formula & space group & case & method & density of electronic states g(E) within roughly 0.2 eV on either side of the Fermi level [states/eV per atom] & Fermi-surface average of v$_F$ [10⁵ m/s] & σ (uniaxial, tension positive) [GPa] \\
\hline
MgCu$_2$ & I4/mmm & uniaxial strain ∥ [100]: -3% & PBE+D3(BJ) & 0.309 & 10.62 & 0.573 \\